Q: What does r2SCAN+rVV10 give for SiH(NMe2)3 adsorbed on hydroxylated monoclinic ZrO2(-111), with 4.5 bridging OH per nm² (molecularly adsorbed at 0.75 per nm²) (remark: a bond of the surface opens)?
A: The E_def(surface) is 0.60 eV, the energy cost of distorting the adsorbate from its free geometry to its adsorbed geometry is 0.74 eV, the adsorbate-surface interaction energy relative to the deformed fragments is -2.67 eV and the nonlocal dispersion component of E_ads is -0.76 eV.

Q: What does HSE06 give for the chlorine-on-oxygen substitutional defect in amorphous indium-gallium-zinc oxide (In:Ga:Zn molar ratio of 1:1:4) (EF = CBM, chemical-potential references ½Cl2, ½O2) (remark: a learned potential made the glass; not checked against measurements; some of its traps are shallow in r2SCAN, and may ionise in a larger cell)?
A: The formation energy spread (1σ) over sites at charge -1 is 0.61 eV.

Q: What does r2SCAN+rVV10 give for one HF molecule + free-standing holey graphene (six-atom ring vacancy, 6 rim atoms each decorated with a single H)?
A: The ZPE correction (permeation TS minus free-gas reference) is 0.068 eV.

Q: What does r2SCAN+rVV10 give for Ni-doped polar orthorhombic Hf0.5Zr0.5O2 (Pca2₁) with Ni on 9.38% of cation sites and charge-compensating vacancies on 4.69% of O sites (stress-free, single Zr15Hf14Ni3O61 special quasirandom structure, collective polarization reversal through the Pbcm intermediate with oxygen crossing the cation planes) (remark: this method missed its lab check; real films switch at far lower fields)?
A: The forward intrinsic coercive field (maximum-slope estimate from the switching path) is 21.8 MV/cm and the intrinsic coercive field from the maximum slope of the switching path, backward is 10.7 MV/cm.

Task: estimate the r2SCAN ΔSCF on r2SCAN+rVV10 geometries result for an O atom (bonded to C, and to Hf of the surface) of intact adsorbed hexafluoroacetylacetone (enol) on monoclinic HfO2(-111) hydroxylated to 2.3 bridged and 2.3 terminal OH groups/nm² (adsorption density 0.76 nm⁻²) (remark: its lab check passed, but had no case like this; at best metastable, as a reacted form is lower; a bond of the surface opens).
Answer: oxygen 1s ionisation energy referred to the adsorbate-free surface's vacuum level after calibration against a single measured line 536.82 eV, O 1s binding energy shift relative to the substrate peak 1.62 eV, initial-state part of BE(O 1s) − BE(substrate O 1s) 0.84 eV and final-state (screening) contribution to the O 1s binding energy shift from the substrate line 0.78 eV

Task: estimate the DD-PBE0 result for H_i in a-In-Ga-Zn-O (In:Ga:Zn = 2:1:3) (Fermi level at the conduction band edge, relative to ½H2) (remark: a learned potential made the glass; not checked against measurements).
Answer: formation energy spread (1σ) over sites at charge +1 0.23 eV and width (standard deviation) of the distribution of formation energies over sites for charge -1 (hydride centers only at -1) 0.31 eV

Task: estimate the ωB97M-V//r2SCAN+rVV10 result for CO adsorbed on the fluorinated α-Al2O3(0001) surface with a bridging F density of 15.3 nm⁻² (molecularly adsorbed at 0.73 per nm²) (remark: not checked against measurements).
Answer: E_ads (negative for stable adsorption) -0.11 eV

Task: estimate the r2SCAN-D4//ωB97X-D3(BJ) result for the gas-phase dissociation AlH(NHtBu) → Al(NHtBu) + H (remark: not checked against measurements).
Answer: bond dissociation energy at 0 K 2.01 eV